Calculated properties

Calculations on a neutral vacant Ga site (Va$_{\mathrm{Ga}}$) (site 2 of 2) in ordered In$_{0.2}$Ga$_{0.8}$N (space group Imm2, no. 44) (30-atom supercell) with r2SCAN+D4 yield a total magnetic moment per cell of 3 μ_B and a largest on-site spin moment of 0.665 μ_B.
Calculations on Cd-site Ni (Ni$_{\mathrm{Cd}}$) in CdIn$_{2}$O$_{4}$ (space group I4$_{1}$/amd, no. 141) (on 1 of 4 sublattice sites) with hybrid DFT (HSE06) yield a theoretical energy of the lowest unoccupied state relative to the highest occupied state of 1.719 eV, a total magnetic moment per cell of 2 μ_B and a largest on-site spin moment of 1.763 μ_B.
Calculations on As-site Ge (Ge$_{\mathrm{As}}$) (site 1 of 2) in AgAs$_{5}$Ba$_{8}$ (space group I$\bar{4}$, no. 82) (doped with 20% germanium) with B1WC yield a theoretical maximum bandgap in the neighbourhood of the Fermi energy of 0.551 eV, a theoretical energy of the lowest unoccupied state relative to the highest occupied state of 0.000 eV and a total magnetic moment per cell of 1 μ_B.
With DFT (r2SCAN), we obtain for Ag-site Ge (Ge$_{\mathrm{Ag}}$) in alpha-AgGaO$_{2}$ (on 1 of 7 sublattice sites) a total magnetic moment per cell of 1 μ_B and a largest on-site spin moment of 0.165 μ_B.
Calculations on a neutral B interstitial (B$_{\mathrm{i}}$) in PtRh$_{2}$Zr$_{5}$ (space group Fmmm, no. 69) (32-site supercell, all Δμ = 0 relative to the elemental phases) with r2SCAN+SOC (remark: doubtful: it includes the strain energy of another functional's geometry) yield a formation energy of -0.21 eV.
Calculations on a neutral vacant Pd site (Va$_{\mathrm{Pd}}$) in AuPd$_{2}$Zn$_{6}$ (space group P$\bar{6}$2m, no. 189) (27-atom supercell) with BLYP yield a DOS within ~0.4 eV of E$_{F}$ of 0.332 states/eV per atom.
With OFR2, we obtain for Mn substituting for Co in delafossite PdCoO2 (space group R-3m) (1 in 7) a DOS within ~0.4 eV of E$_{F}$ of 0.361 states/eV per atom, a spin polarization near the Fermi level of -11.50 %, a total magnetic moment per cell of 2.505 μ_B and a largest on-site spin moment of 2.646 μ_B.
Calculations on Na2NiCrF7 (space group Imma) with DFT (PBEsol) yield an electron band mass of 2.42 m₀.
Calculations on a (010) slab of AsMgPSn (space group Cc, no. 9) (film thickness 4.2 Å) with hybrid DFT (HSE06) yield an ionization energy of 6.02 eV.
Calculations on Pb substituting for Pt (next to 4 Co, 4 Ni and 4 Pt) in CoPt2Ni2 (space group I4mm) (1 in 10) with SOGGA11 yield a DOS within ~0.4 eV of E$_{F}$ of 1.421 states/eV per atom, a spin polarization near the Fermi level of -44.07 %, a total magnetic moment per cell of 16.66 μ_B and a largest on-site spin moment of 1.799 μ_B.
Calculations on AuCu$_{5}$Ge$_{2}$Mg$_{8}$ (space group C2/m, no. 12) with DFT (PBEsol) yield a heat of formation of -0.15 eV/atom.
Calculations on a (100) slab of Au$_{2}$Ba$_{8}$P (space group C2/m, no. 12) (film thickness 13.2 Å) with r2SCAN+D3(BJ)-ATM yield an E$_{vac}$ − E$_{F}$ of 2.41 eV.
With DFT (r2SCAN), we obtain for GeN$_{8}$Si$_{3}$Sn$_{2}$ (space group Cm, no. 8) a unit cell dimension a of 10.09 angstrom, a length of lattice vector b of 5.824 angstrom and a c-axis length of 5.910 angstrom.
With DFT (PBEsol), we obtain for CdSn2O2Br2 (space group C2/m) a theoretical minimum direct band gap of 1.950 eV.
With EAM (force field), we obtain for the (110) surface of Ti2MoFe (space group P4/mmm) (4.3 Å film) an E$_{surf}$ of 1.74 J/m².
Calculations on Co-site Rh (Rh$_{\mathrm{Co}}$) (11-fold site) in Co$_{3}$Ge$_{2}$Zn$_{2}$ (space group R$\bar{3}$m, no. 166) (on 1 of 12 sublattice sites) with DFT (PBEsol) yield a DOS within ~0.4 eV of E$_{F}$ of 0.679 states/eV per atom.
Calculations on Rb-site Cs (Cs$_{\mathrm{Rb}}$) in AuKRbSb (space group P2$_{1}$/m, no. 11) (on 1 of 8 sublattice sites) with M11 yield a theoretical maximum bandgap in the neighbourhood of the Fermi energy of 5.745 eV and a theoretical energy of the lowest unoccupied state relative to the highest occupied state of 5.745 eV.
With r2SCAN+rVV10, we obtain for S-site Co (Co$_{\mathrm{S}}$) (site 1 of 3) in S$_{3}$Zr (space group P2$_{1}$/m, no. 11) (on 1 of 24 sublattice sites) a substitution energy E$_{sub}$ of 1.76 eV.
Calculations on the (010) surface of Hg2As3Br (space group C2/c) (9.3 Å film) with MACE-MPA-0 (machine-learned potential) yield an E$_{surf}$ of 0.43 J/m².
Calculations on the (100) surface of Cs2PbCl2Br2 (space group I4/mmm) (14.0 Å film) with vdW-DF3-opt1 (remark: doubtful: it includes the strain energy of another functional's geometry) yield an E$_{surf}$ of 0.18 J/m².
Calculations on La$_{2}$MgY (space group P4mm, no. 99) with MS-B86bl (remark: doubtful: it includes the strain energy of another functional's geometry) yield a heat of formation of -0.04 eV/atom.
Calculations on a (001) slab of α-AgO$_{3}$V (film thickness 10.6 Å) with hybrid DFT (HSE06) yield a theoretical minimum direct band gap of 3.390 eV.
Calculations on Ir$_{13}$RhTi$_{2}$ (space group Cm, no. 8) (small pair separation) with DFT (PBEsol) yield a DOS within ~0.4 eV of E$_{F}$ of 0.757 states/eV per atom and an energy change ΔE on forming the pair from isolated defects of 0.011 eV.
With DFT (r2SCAN), we obtain for neutral interstitial Zr (Zr$_{\mathrm{i}}$) in In$_{2}$MnZr$_{6}$ (space group P$\bar{6}$2m, no. 189) (27-site supercell, all Δμ = 0 relative to the elemental phases) a formation energy of 3.09 eV.